First-principles data

- amorphous In-Ga-Zn oxide (In:Ga:Zn = 4:2:3), O atom (bonded to 2 In and 1 Zn; 3.12 Å from the defect) at an O vacancy (charge 0; the missing O was bonded to 2 In and 2 Zn; nearest metals Zn at 1.8 Å, In at 1.9 Å, Zn at 2.1 Å, In at 2.4 Å and Ga at 3.4 Å): LAK on r2SCAN geometries (remark: such values missed their lab check; a learned potential made the glass) ¹⁷O quadrupole coupling C_Q (eQV_zz/h) -2.78 MHz
- Ge dangling bond backed by two Si and one Ge near the interface of SiO<sub>2</sub> on relaxed Si<sub>0.5</sub>Ge<sub>0.5</sub>(001), 1.4 Å into the Si0.5Ge0.5 from interface 1, total charge 0, reaction: Ge-F + H2O → Ge-OH + HF: r2SCAN (remark: one path at one site in one model; not checked against measurements) barrier for the forward reaction 1.00 eV, activation energy for the reverse reaction, E<sub>a</sub>,r 0.80 eV, reaction energy, ΔE 0.20 eV
- monoclinic HfO<sub>2</sub>, Ba<sub>Hf</sub>-F<sub>O</sub>, ground-state configuration in each charge state: HSE06 (remark: not checked against measurements) relaxation volume ΔV<sub>rel</sub> of the -3 charge state, Fermi energy at the valence band edge 19.6 Å3, defect relaxation volume in charge state -3 at E<sub>F</sub> = E<sub>CBM</sub> 19.5 Å3, gradient of formation energy against tensile biaxial strain, (001) plane, charge -3, p-type limit (E<sub>F</sub> at VBM) -370 meV/%, formation energy change per unit tensile strain under [100] uniaxial stress, q = -3, E<sub>F</sub> at the valence band maximum -164 meV/%
- silicon-rich amorphous SiN:H containing 13 at.% hydrogen (modeled as Si<sub>52</sub>N<sub>56</sub>H<sub>16</sub>), one He atom, at one cell's bottleneck, in a ring of 4 Si and 4 N atoms, centred 1.87 Å from the nearest atom of the undisturbed glass, closest contact He to N 2.01 Å: PBE0-D3(BJ) on r2SCAN+rVV10 geometries (remark: not checked against measurements; the glass is a bond-switching model) percolation barrier for permeation through the glass, measured from the free gas 1.95 eV, diffusion barrier (highest point on the lowest-barrier path through the glass, relative to the lowest-energy site) 2.00 eV
- interstitial hydrogen just below the molybdenum (111) surface, H in its lowest-energy position at 2.15–4.3 Å depth, 1.9 atoms nm⁻²: rev-vdW-DF2 ΔE<sub>abs</sub> for ½ H<sub>2</sub>(g) → H(abs) (exothermic negative) 0.49 eV
- densified a-SiO<sub>2</sub> with one extra Ni atom, in charge state -1, E<sub>F</sub> = (E<sub>VBM</sub> + E<sub>CBM</sub>)/2, averaged over the most favourable site per cell: PBEsol on r2SCAN geometries (remark: not checked against measurements; the glass is a bond-switching model) E<sub>sol</sub> (ref. bulk Ni) 4.86 eV, E<sub>sol</sub> (ref. free Ni atom) -0.60 eV
- adsorbed HCOOH on Ru(0001) with preadsorbed F at 11.8 atoms/nm², 1.02 nm² of surface per periodic cell: rev-vdW-DF2 shortest interfacial O–Ru bond, adsorbate O to surface Ru 2.02 angstrom, maximum O-C bond length within the adsorbate 1.29 angstrom, d(C–H) in the adsorbate 1.10 angstrom, d(O–H) in the adsorbate 1.02 angstrom
- rutile TiO2 with 1 Lu for Ti and 1 F for O in 16 formula units, lowest arrangement found, stress-free, space group Cm, the ideal rutile cell's axes a ≤ b, single domain at 0 K and fixed strain: PBEsol (remark: the same calculation in r2SCAN+rVV10 missed its lab check; the rutile cell can't hold a distortion that may lower it; a very soft mode makes the permittivity uncertain along one axis; functionals disagree over twofold along one direction; the cell is polar, so this may be a frozen ferroelectric's response; undoped rutile TiO2 comes out much too soft) minimum principal static relative permittivity 112, middle eigenvalue of the static dielectric tensor 710, static dielectric constant ε<sub>s</sub> (largest principal component) 2690
- Y<sub>2</sub>Si<sub>2</sub>O<sub>7</sub> in non-crystalline form, reaction Si-O + NH3 → Si-NH2 + H-O of one molecule with one Si-O bond, for a representative 1.64 Å bond between the Si under attack (bound to 4 O) and the leaving-group O (bound to 2 Si and 1 Y, at 101° and 121° to the bond): transition-state theory on r2SCAN+rVV10 (remark: not checked against measurements; a learned potential made the glass; other bonds change too; may be several orders of magnitude too high; the search is unsure in glasses with a metal; the highest of 2 saddles; rough, as the saddle's unstable mode wasn't resolved; no tunnelling or back reaction) log10 of the rate constant in s⁻¹ from the pre-reaction complex at 25 °C 9.7
- a Si vacancy near the interface of nitrided SiO2 on the polar faces of 4H-SiC, 0.6 Å into the 4H-SiC from interface 1, the Si face, (0001), of 4H-SiC against nitrided SiO2, at a site bonded to 3 C + 1 N: HISS (remark: one site in one model; the defect moves or rebonds away from this site; a broken-symmetry spin state; the same calculation in HSE06 missed its lab check) spacing of the (q/q−1) and (q+1/q) charge transition levels, U_eff = ε(q/q−1) − ε(q+1/q), at q = 0 -0.45 eV, spacing of the (q/q−1) and (q+1/q) charge transition levels, U_eff = ε(q/q−1) − ε(q+1/q), at q = -1 0.60 eV
- hexagonal GeO<sub>2</sub>, F<sub>O</sub>-F<sub>O</sub>, ground-state configuration in each charge state: HSE06 (remark: the pair may not be bound; not checked against measurements) ΔE<sub>f</sub> (q = -2, E<sub>F</sub> = E<sub>VBM</sub>) at a hydrostatic volume change ΔV/V<sub>0</sub> = -1.5% 9 meV, ΔE<sub>f</sub> (q = -2, E<sub>F</sub> = E<sub>VBM</sub>) at a hydrostatic volume change ΔV/V<sub>0</sub> = +1.5% -10 meV, strain-induced shift in formation energy under -2% in-plane biaxial strain on (001), q = -2, E<sub>F</sub> = E<sub>VBM</sub> 88 meV, strain-induced shift in formation energy under +2% in-plane biaxial strain on (001), q = -2, E<sub>F</sub> = E<sub>VBM</sub> -118 meV, change in defect formation energy at -1% strain under uniaxial stress along [100] for charge state -2, most favorable orientation, Fermi level at the VBM 19 meV, change in defect formation energy at +1% strain under uniaxial stress along [100] for charge state -2, most favorable orientation, Fermi level at the VBM -32 meV
- aqueous half-reaction [Cu(HO2)(H2O2)(O2)(H2O)] + H2O + e⁻ ⇌ [Cu(HO2)3(H2O)2]⁻, ligand, in any protonation state: peroxide: ωB97M-V/SMD//B3LYP-D4 with 12 explicit outer waters (remark: the method's mean absolute error on like measurements is 0.19 V; a ligand is largely a radical, so the oxidation state is only formal; a species may have a lower form; a species often fell apart among outer waters) standard reduction potential vs. SHE 1.01 V
- ordered Hf<sub>0.5</sub>Zr<sub>0.5</sub>O<sub>2</sub> in Pc, #7, N<sub>i</sub> center, M<sub>tot</sub> = 0 μ_B at q = +1, M<sub>tot</sub> = 1 μ_B at q = 0: HISS (remark: this method missed its lab check) (0/+) CTL above the VBM 2.74 eV, donor ionization energy (0/+) 3.76 eV
- the second transition state in the aqueous oxidation of the Ge-Si bond of GeH(SiH3)2-SiH3 (a cluster model of SiGe) by H2O2 with F⁻, 3 further explicit waters, etchant at 1 mol/L, its parts already together, multistep oxidation; at this point: Ge-O forms, Si-O forms, Ge-Si breaks, O-O breaks and H transfer: ωB97M-V/SMD//B3LYP-D4 Wiberg bond order between the central Ge and the leaving Si 0.15, IAO partial charge of the central Ge -0.40 e, charge of the departing Si atom in the intrinsic atomic orbital basis 1.03 e, WBI of the forming Ge–O bond 0.18
- cation-codoped polar orthorhombic ZrO<sub>2</sub> containing La (6.25% of cation sites) and Ta (6.25% of cation sites), (001) film, +2% biaxial strain, Zr<sub>28</sub>La<sub>2</sub>Ta<sub>2</sub>O<sub>64</sub> SQS cell, homogeneous polarization switching via Pbcm with O crossing the cation planes: r2SCAN+rVV10 average anion displacement relative to the cations 0.768 angstrom, anion effective charge Z<sub>eff</sub> averaged over its displacement -2.07 e
- Al<sub>2</sub>SiO<sub>5</sub> in non-crystalline form, reaction Si-O + HCl → Si-Cl + H-O of one molecule with one Si-O bond, at one typical 1.63 Å bond of the attacked SiO4 unit, leaving O shared by 2 Si with a bond angle of 137°, product-state values: r2SCAN+rVV10 (remark: a learned potential made the glass; other bonds change too) QTAIM charge of the attacked Si center 3.20 e, net Bader charge on the departing O -1.47 e, Bader charge of the molecule-derived Cl -0.76 e, net atomic charge of the transferred H from Bader analysis 0.67 e
- Co in P63/mmc, (01-12) surface, 16.0 Å slab, relaxed in the 1×1 cell, cut between atomic planes 0.97 Å apart, for the Co atom 1.84 Å below the outermost atom: PBEsol outward displacement from the ideal bulk position -0.01 angstrom, magnitude of the lateral shift from the unrelaxed bulk position 0.00 angstrom, q<sub>Bader</sub> 0.01 e, nearest-neighbor Co-Co distance 2.351 angstrom, local magnetic moment 1.64 Bohr magnetons
- regular Si-Si bond with added H and NH2 near the interface of nitrided SiO2 on Si(001), distance from interface 1 into the Si: 1.2 Å: TASK (remark: one site in one model; shallow levels aren't counted; a lower structure may be missing) equilibrium charge state for any Fermi level position in the Si gap 0.00 e
- reaction Ti(cyclo[CCHCHCHCH])(N(CH3)2)3* → Ti(N(CH3)2)3* + cyclo[CCHCHCHCH]* on Si/Ti-terminated C54-TiSi2(131) (axes a < b < c): optB88-vdW//rev-vdW-DF2 (remark: the same calculation in rev-vdW-DF2 missed its lab check; an adsorbate's ring lies on the surface, and has nearly left its metal; the barrier may be too low, as DFT didn't follow the whole path) activation energy (E<sub>a</sub>) relative to the adsorbed reactant state 0.57 eV
- interstitial hydrogen in low-density amorphous InGaZnO<sub>4</sub> (5.53 g/cm³), simulation cell of 168 atoms, sample ID 5, Fermi level at the conduction band bottom, energies vs. ½H<sub>2</sub>: DD-PBE0 (remark: a learned potential made the glass; the activation energy is too high, to judge by measurements) E<sub>f</sub> + E<sub>m</sub> (lowest formation energy, long-range migration barrier), q = +1 0.66 eV
- a shorted capacitor of monoclinic (P21/c) Hf0.5Zr0.5O2 (001) between Rh(110) electrodes, 8 cation planes thick, ordered alloy, clamped to the polar phase's lattice, twofold axis a along the polar phase's long axis, fcc Rh strained to fit the film, abrupt single-domain model: r2SCAN+rVV10 (remark: the same calculation in HSE06 missed its lab check) average electron Schottky barrier of the top and bottom interfaces 1.46 eV, mean Schottky barrier for holes at the two interfaces 2.88 eV
- β-Ga2O3 in C2/m, Ca on Ga's site next to a vacancy of O, charge +2, spin 1/2, on the Ga site with 4 O at a mean 1.84 Å and the O site with 3 Ga at a mean 1.91 Å, about C1 symmetry, nucleus: Ga with 6 O at 1.92 to 2.08 Å, 2.06 Å from the atom with the most spin: r2SCAN on HSE06 geometries (remark: the isotropic part lacks core polarization; in a test radical the isotropic part was over 25% off the all-electron value) A<sub>iso</sub>(⁶⁹Ga) -49.5 MHz, anisotropic part (A∥ − a<sub>iso</sub>)/2 of the ⁶⁹Ga hyperfine interaction -0.51 MHz
- Al(C<sub>2</sub>H<sub>5</sub>)(acac)* → Al(C<sub>2</sub>H<sub>5</sub>)* + acac* on RuAl(110) (Al/Ru termination), acac: acetylacetonate: r2SCAN+rVV10//rev-vdW-DF2 (remark: the same calculation in rev-vdW-DF2 missed its lab check; DFT didn't follow the whole path; the slab's lower magnetic state isn't used) activation energy (E<sub>a</sub>) relative to the adsorbed reactant state 0.98 eV
- alpha-Al<sub>2</sub>O<sub>3</sub> in R-3c, #167, Ca<sub>Al</sub>-Si<sub>Al</sub>, charge +1, spin 1/2, about C1 symmetry, nucleus: O with 3 Al at 1.86 to 1.94 Å, 1 O at 2.12 Å and 1 Ca at 2.13 Å, 2.12 Å from the atom with the most spin: PBEsol on HSE06 geometries a<sub>iso</sub>(¹⁷O) -47.7 MHz, axial component of the ¹⁷O hyperfine tensor, (A∥ − A<sub>iso</sub>)/2 -58.8 MHz, ¹⁷O quadrupolar coupling constant C<sub>Q</sub> -4.76 MHz, Voronoi atomic spin population ρ 0.363 electrons